DFT results

compound & system & method & nearest-neighbor Fe-B distance (charge state +2) [Å] & nearest-neighbor Fe-B distance (charge state +1) [Å] & nearest-neighbor Fe-B distance (charge state 0) [Å] & nearest-neighbor Fe-N distance (charge state -1) [Å] \\
\hline
c-boron nitride & Fe interstitial defect & DD-RSH-CAM & 1.79 & 1.76 & 1.77 & 1.68 \\